Simulation summary

| Compound | Symmetry | System | Method | Result |
|---|---|---|---|---|
| CuFeSb | P4/nmm | - | DFT (r2SCAN) | density 8.37 g/cm³; energy above competing phases 45 meV/atom; cohesive energy 3.66 eV/atom; states at Fermi level 0.38 per eV per atom |
| HfTiF8 | C2/c | - | r²SCAN+rVV10 | density 5.14 g/cm³; energy above competing phases 55 meV/atom; cohesive energy 5.70 eV/atom |
| CeOF | P4/nmm | - | DFT (r2SCAN) | density 6.23 g/cm³; energy above competing phases -49 meV/atom; cohesive energy 6.65 eV/atom |
| Tl2CN2 | C2/m | - | DFT (r2SCAN) | density 6.57 g/cm³; energy above competing phases 81 meV/atom; cohesive energy 4.20 eV/atom |
| HfSeS | P21/m | - | r²SCAN+rVV10 | density 6.69 g/cm³; energy above competing phases 2 meV/atom; cohesive energy 5.83 eV/atom |
| Cu2SeS4 | C2 | - | DFT (PBE) | density 2.55 g/cm³; energy above competing phases 156 meV/atom; cohesive energy 3.09 eV/atom |
| ZnMg2F6 | I41/amd | - | DFT (PBE) | density 3.25 g/cm³; energy above competing phases 24 meV/atom; cohesive energy 4.32 eV/atom |
| CsFeGe2O6 | P1 | - | r²SCAN+U | density 4.18 g/cm³; energy above competing phases 33 meV/atom |
| Au3CuS2 | R-3m | - | r²SCAN+rVV10 | density 8.67 g/cm³; energy above competing phases 78 meV/atom; cohesive energy 3.67 eV/atom |
| AlCr | Cmmm | non-spin-polarized | DFT (r2SCAN) | density 5.14 g/cm³; cohesive energy 3.44 eV/atom; states at Fermi level 0.66 per eV per atom |
| TaTiEu2O6 | P4/mmm | - | DFT (r2SCAN) | density 8.35 g/cm³; energy above competing phases 26 meV/atom; cohesive energy 6.70 eV/atom; states at Fermi level 0.23 per eV per atom |
| AuKP | P63/mmc | - | DFT (r2SCAN) | density 5.85 g/cm³; cohesive energy 2.98 eV/atom; states at Fermi level 0.52 per eV per atom |
| Ta3Ba2RbO10 | I4mm | - | DFT (r2SCAN) | density 7.29 g/cm³; energy above competing phases 40 meV/atom; cohesive energy 6.69 eV/atom |
| Al2Ga3As5 | C2 | - | DFT (r2SCAN) | density 4.64 g/cm³; energy above competing phases 3 meV/atom; cohesive energy 3.52 eV/atom |
| BaSbBr | Pnma | - | r²SCAN+rVV10 | density 5.55 g/cm³; energy above competing phases -33 meV/atom; cohesive energy 3.93 eV/atom; states at Fermi level 0.01 per eV per atom |
| BeGa2S4 | Pc | - | DFT (r2SCAN) | density 3.38 g/cm³; energy above competing phases 9 meV/atom; cohesive energy 3.98 eV/atom |